{"compound": "(100)-oriented Si slab with a 2×1 reconstruction and every dimer atom singly terminated by Cl", "system": "one impact of a neutral 5 eV F atom, normal-incidence trajectory, lateral offset 1.91 Å from Si (1.2 Å below top) and 0.14 Å from Si (2.5 Å below top), T = 0 K, evaluated when the force on the projectile is greatest", "method": "PBEsol on r²SCAN geometries", "remark": "not checked against measurements; one trajectory, not a mean", "potential energy U, with U = 0 for the slab at rest and the projectile infinitely far away [eV]": 1.46}
{"compound": "GaN(0001) with 0.75 ML Cl (three per four top-layer Ga atoms)", "system": "one impact of a neutral 35 eV Ar atom, incident at 0° to the surface normal, trajectory 1.42 Å from Cl (height 1.8 Å above the top) and 0.16 Å from Ga (depth 0.1 Å below the top), 0 K slab, snapshot at peak projectile force", "method": "r²SCAN+rVV10 on r²SCAN geometries", "remark": "not checked against measurements; one trajectory, not a mean", "potential energy U, with U = 0 for the slab at rest and the projectile infinitely far away [eV]": 14.28}